Calculated properties

| Formula | Case | Method | Remark | Segregation energy from the ninth atomic layer to the top atomic layer, with that site's Cl gone to the gas as ½ Cl2 (negative if favourable) [eV] |
|---|---|---|---|---|
| Cl-terminated Ge(001)-(2×1) | neutral Bi atom on Ge's site, cell cross-section 1.28 nm² parallel to the surface | rev-vdW-DF2//r2SCAN+rVV10 | r2SCAN+rVV10 missed its lab check | -0.29 |